{"compound": "interstitial H near the a-HfO2/a-Al2O3 interface", "system": "depth of 5.8 Å in amorphous HfO2 from interface 1, 1 O neighbor(s) in charge state +1, 3 Hf neighbor(s) in charge state -1", "method": "hybrid DFT (HSE06)", "remark": "one site in one model; a metastable level; the H stays a proton, with its electrons on the stack's own atoms; this method missed its lab check", "(+1/0) charge transition level above the a-HfO2 VBM [eV]": 4.86, "thermodynamic transition level (+1/0), energy below the conduction band minimum of amorphous HfO2 [eV]": 0.69, "(+1/0) charge transition level above the a-Al2O3 VBM [eV]": 5.04, "thermodynamic transition level (+1/0), energy below the conduction band minimum of amorphous Al2O3 [eV]": 0.40}
{"compound": "second transition state in the aqueous cleavage of the Ti-N bond of TiF3-NHTi(OH)3 (a cluster model of the oxidised surface of a nitride of Ti) by HF2⁻", "system": "3 further explicit waters, etchant at 1 mol/L, a path on which the metal first binds the new group; at this point: Ti-N breaks", "method": "ωB97M-V/SMD//B3LYP-D4", "Wiberg bond index of the Ti–N bond to the leaving group": 0.06, "IAO atomic charge at the Ti centre [e]": 1.60, "partial charge on the leaving nitrogen from intrinsic atomic orbital analysis [e]": -0.88}
{"compound": "gas-phase dissociation Y(OH)(OEt)2 → Y(OH)(OEt) + OEt", "method": "B2GP-PLYP-D3(BJ)//ωB97X-D3(BJ)", "remark": "not checked against measurements; a structure keeps a stray imaginary mode", "bond cleavage energy at 0 K [eV]": 4.73}
{"compound": "clean (001) face of HfO2 in the monoclinic phase", "system": "Al atom (in AlCl2; bonded to 2 Cl, and to 2 O of the surface) of reacted AlCl3 (split into AlCl2 (on Hf and O) and Cl (on Hf)), θ = 0.95 nm⁻²", "method": "r2SCAN ΔSCF on r2SCAN+rVV10 geometries", "remark": "its lab check passed, but had no case like this; the surface is metastable, as it has a lower form; its calibration, in a metal, may not carry over; other products may be lower", "binding energy Eb of the aluminum 2p3/2 level with respect to the vacuum level of the surface without adsorbates (calibrated to one measured line) [eV]": 79.46}